1. melt-quenched amorphous Ta2O5–HfO2 (66.7 mol% Ta2O5, 33.3 mol% HfO2): r²SCAN+rVV10 (remark: a learned potential made the glass; this method failed its lab check; its conductivities tend to be low) 600 K thermal conductivity by the Allen-Feldman (AF) method 0.794 W/m·K
2. amorphous HfSiO4: r²SCAN+rVV10 (remark: a learned potential made the glass; this method failed its lab check; its conductivities tend to be low) 100 K thermal conductivity by the Allen-Feldman (AF) method 0.314 W/m·K, 150 K thermal conductivity by the Allen-Feldman (AF) method 0.415 W/m·K, 200 K thermal conductivity by the Allen-Feldman (AF) method 0.488 W/m·K, 250 K thermal conductivity by the Allen-Feldman (AF) method 0.543 W/m·K, 400 K thermal conductivity by the Allen-Feldman (AF) method 0.643 W/m·K, 500 K thermal conductivity by the Allen-Feldman (AF) method 0.680 W/m·K
3. amorphous Al75Ge20Zr5 oxide: r²SCAN+rVV10 (remark: a learned potential made the glass; this method failed its lab check; its conductivities tend to be low) 100 K thermal conductivity by the Allen-Feldman (AF) method 0.483 W/m·K, 150 K thermal conductivity by the Allen-Feldman (AF) method 0.741 W/m·K, 200 K thermal conductivity by the Allen-Feldman (AF) method 0.936 W/m·K, 250 K thermal conductivity by the Allen-Feldman (AF) method 1.08 W/m·K, 400 K thermal conductivity by the Allen-Feldman (AF) method 1.32 W/m·K, 500 K thermal conductivity by the Allen-Feldman (AF) method 1.40 W/m·K
4. melt-quenched amorphous SiO2–P2O5–B2O3 (84.4 mol% SiO2, 9.2 mol% P2O5, 6.4 mol% B2O3): r²SCAN+rVV10 (remark: a learned potential made the glass; this method failed its lab check; its conductivities tend to be low) 100 K thermal conductivity by the Allen-Feldman (AF) method 0.412 W/m·K, 150 K thermal conductivity by the Allen-Feldman (AF) method 0.567 W/m·K, 200 K thermal conductivity by the Allen-Feldman (AF) method 0.678 W/m·K, 250 K thermal conductivity by the Allen-Feldman (AF) method 0.759 W/m·K, 400 K thermal conductivity by the Allen-Feldman (AF) method 0.909 W/m·K, 500 K thermal conductivity by the Allen-Feldman (AF) method 0.965 W/m·K
5. amorphous Zn62Al38 oxide: r²SCAN+rVV10 (remark: a learned potential made the glass; this method failed its lab check; its conductivities tend to be low) 100 K thermal conductivity by the Allen-Feldman (AF) method 0.428 W/m·K, 150 K thermal conductivity by the Allen-Feldman (AF) method 0.570 W/m·K, 200 K thermal conductivity by the Allen-Feldman (AF) method 0.669 W/m·K, 250 K thermal conductivity by the Allen-Feldman (AF) method 0.739 W/m·K, 400 K thermal conductivity by the Allen-Feldman (AF) method 0.853 W/m·K, 500 K thermal conductivity by the Allen-Feldman (AF) method 0.889 W/m·K
6. amorphous Zn55Si30Ga15 oxide: r²SCAN+rVV10 (remark: a learned potential made the glass; this method failed its lab check; its conductivities tend to be low) 100 K thermal conductivity by the Allen-Feldman (AF) method 0.412 W/m·K, 150 K thermal conductivity by the Allen-Feldman (AF) method 0.524 W/m·K, 200 K thermal conductivity by the Allen-Feldman (AF) method 0.596 W/m·K, 250 K thermal conductivity by the Allen-Feldman (AF) method 0.644 W/m·K, 400 K thermal conductivity by the Allen-Feldman (AF) method 0.724 W/m·K, 500 K thermal conductivity by the Allen-Feldman (AF) method 0.751 W/m·K
7. melt-quenched amorphous Al0.58Zr0.42O0.73N0.65: r²SCAN+rVV10 (remark: a learned potential made the glass; this method failed its lab check; its conductivities tend to be low) 600 K thermal conductivity by the Allen-Feldman (AF) method 1.26 W/m·K
8. amorphous In40Sn34Si26 oxide: r²SCAN+rVV10 (remark: a learned potential made the glass; this method failed its lab check; its conductivities tend to be low) 100 K thermal conductivity by the Allen-Feldman (AF) method 0.390 W/m·K, 150 K thermal conductivity by the Allen-Feldman (AF) method 0.507 W/m·K, 200 K thermal conductivity by the Allen-Feldman (AF) method 0.585 W/m·K, 250 K thermal conductivity by the Allen-Feldman (AF) method 0.638 W/m·K, 400 K thermal conductivity by the Allen-Feldman (AF) method 0.724 W/m·K, 500 K thermal conductivity by the Allen-Feldman (AF) method 0.751 W/m·K
9. amorphous Al2TiO5: r²SCAN+rVV10 (remark: a learned potential made the glass; this method failed its lab check; its conductivities tend to be low) 600 K thermal conductivity by the Allen-Feldman (AF) method 1.70 W/m·K
10. melt-quenched amorphous Si36N35C29 (2.756 g/cc): r²SCAN+rVV10 (remark: a learned potential made the glass; this method failed its lab check; its conductivities tend to be low) 100 K thermal conductivity by the Allen-Feldman (AF) method 0.485 W/m·K, 150 K thermal conductivity by the Allen-Feldman (AF) method 0.791 W/m·K, 200 K thermal conductivity by the Allen-Feldman (AF) method 1.03 W/m·K, 250 K thermal conductivity by the Allen-Feldman (AF) method 1.20 W/m·K, 400 K thermal conductivity by the Allen-Feldman (AF) method 1.48 W/m·K, 500 K thermal conductivity by the Allen-Feldman (AF) method 1.57 W/m·K
11. melt-quenched amorphous LaO1.07N0.29: r²SCAN+rVV10 (remark: a learned potential made the glass; this method failed its lab check; its conductivities tend to be low) 100 K thermal conductivity by the Allen-Feldman (AF) method 0.429 W/m·K, 150 K thermal conductivity by the Allen-Feldman (AF) method 0.541 W/m·K, 200 K thermal conductivity by the Allen-Feldman (AF) method 0.608 W/m·K, 250 K thermal conductivity by the Allen-Feldman (AF) method 0.650 W/m·K, 400 K thermal conductivity by the Allen-Feldman (AF) method 0.708 W/m·K, 500 K thermal conductivity by the Allen-Feldman (AF) method 0.723 W/m·K
12. melt-quenched amorphous Al2O3–La2O3–BaO (41.9 mol% Al2O3, 29.1 mol% La2O3, 29.1 mol% BaO): r²SCAN+rVV10 (remark: a learned potential made the glass; this method failed its lab check; its conductivities tend to be low) 600 K thermal conductivity by the Allen-Feldman (AF) method 0.793 W/m·K
13. melt-quenched amorphous SnO2–SiO2–Al2O3 (60.2 mol% SnO2, 32.3 mol% SiO2, 7.5 mol% Al2O3): r²SCAN+rVV10 (remark: a learned potential made the glass; this method failed its lab check; its conductivities tend to be low) 600 K thermal conductivity by the Allen-Feldman (AF) method 0.789 W/m·K
14. amorphous Si77K23 oxide: r²SCAN+rVV10 (remark: a learned potential made the glass; this method failed its lab check; its conductivities tend to be low) 100 K thermal conductivity by the Allen-Feldman (AF) method 0.379 W/m·K, 150 K thermal conductivity by the Allen-Feldman (AF) method 0.507 W/m·K, 200 K thermal conductivity by the Allen-Feldman (AF) method 0.597 W/m·K, 250 K thermal conductivity by the Allen-Feldman (AF) method 0.663 W/m·K, 400 K thermal conductivity by the Allen-Feldman (AF) method 0.781 W/m·K, 500 K thermal conductivity by the Allen-Feldman (AF) method 0.825 W/m·K
15. melt-quenched amorphous Si0.86Zr0.14O0.51N0.99: r²SCAN+rVV10 (remark: a learned potential made the glass; this method failed its lab check; its conductivities tend to be low) 100 K thermal conductivity by the Allen-Feldman (AF) method 0.415 W/m·K, 150 K thermal conductivity by the Allen-Feldman (AF) method 0.648 W/m·K, 200 K thermal conductivity by the Allen-Feldman (AF) method 0.829 W/m·K, 250 K thermal conductivity by the Allen-Feldman (AF) method 0.966 W/m·K, 400 K thermal conductivity by the Allen-Feldman (AF) method 1.21 W/m·K, 500 K thermal conductivity by the Allen-Feldman (AF) method 1.30 W/m·K
16. melt-quenched amorphous Al2O3–La2O3 (75 mol% Al2O3, 25 mol% La2O3): r²SCAN+rVV10 (remark: a learned potential made the glass; this method failed its lab check; its conductivities tend to be low) 600 K thermal conductivity by the Allen-Feldman (AF) method 1.20 W/m·K
17. melt-quenched amorphous Ga19Ge28Se53 (at.%): r²SCAN+rVV10 (remark: a learned potential made the glass; this method failed its lab check; its conductivities tend to be low) 600 K thermal conductivity by the Allen-Feldman (AF) method 0.225 W/m·K
18. melt-quenched amorphous La2O3-Lu2O3 (molar ratio 77:23): r²SCAN+rVV10 (remark: a learned potential made the glass; this method failed its lab check; its conductivities tend to be low) 600 K thermal conductivity by the Allen-Feldman (AF) method 0.775 W/m·K
19. melt-quenched amorphous ZrO2–La2O3–SiO2 (76.1 mol% ZrO2, 8.7 mol% La2O3, 15.2 mol% SiO2): r²SCAN+rVV10 (remark: a learned potential made the glass; this method failed its lab check; its conductivities tend to be low) 600 K thermal conductivity by the Allen-Feldman (AF) method 1.02 W/m·K
20. melt-quenched amorphous ZrO2–La2O3–SiO2–Al2O3 (44.4 mol% ZrO2, 16 mol% La2O3, 32.1 mol% SiO2, 7.4 mol% Al2O3): r²SCAN+rVV10 (remark: a learned potential made the glass; this method failed its lab check; its conductivities tend to be low) 600 K thermal conductivity by the Allen-Feldman (AF) method 0.906 W/m·K
21. amorphous Ge22Te78: r²SCAN+rVV10 (remark: a learned potential made the glass; this method failed its lab check; its conductivities tend to be low) 100 K thermal conductivity by the Allen-Feldman (AF) method 0.122 W/m·K, 150 K thermal conductivity by the Allen-Feldman (AF) method 0.125 W/m·K, 200 K thermal conductivity by the Allen-Feldman (AF) method 0.127 W/m·K, 250 K thermal conductivity by the Allen-Feldman (AF) method 0.128 W/m·K, 400 K thermal conductivity by the Allen-Feldman (AF) method 0.128 W/m·K, 500 K thermal conductivity by the Allen-Feldman (AF) method 0.129 W/m·K
22. melt-quenched amorphous ZrO2–Nb2O5–GeO2–TeO2 (77.1 mol% ZrO2, 11.7 mol% Nb2O5, 5.6 mol% GeO2, 5.6 mol% TeO2): r²SCAN+rVV10 (remark: a learned potential made the glass; this method failed its lab check; its conductivities tend to be low) 100 K thermal conductivity by the Allen-Feldman (AF) method 0.457 W/m·K, 150 K thermal conductivity by the Allen-Feldman (AF) method 0.649 W/m·K, 200 K thermal conductivity by the Allen-Feldman (AF) method 0.786 W/m·K, 250 K thermal conductivity by the Allen-Feldman (AF) method 0.883 W/m·K, 400 K thermal conductivity by the Allen-Feldman (AF) method 1.04 W/m·K, 500 K thermal conductivity by the Allen-Feldman (AF) method 1.09 W/m·K
23. melt-quenched amorphous Nb2O5–TiO2–ZrO2 (44.9 mol% Nb2O5, 33.3 mol% TiO2, 21.7 mol% ZrO2): r²SCAN+rVV10 (remark: a learned potential made the glass; this method failed its lab check; its conductivities tend to be low) 600 K thermal conductivity by the Allen-Feldman (AF) method 1.04 W/m·K
24. melt-quenched amorphous Sb53Se47 (at.%): r²SCAN+rVV10 (remark: a learned potential made the glass; this method failed its lab check; its conductivities tend to be low) 600 K thermal conductivity by the Allen-Feldman (AF) method 0.179 W/m·K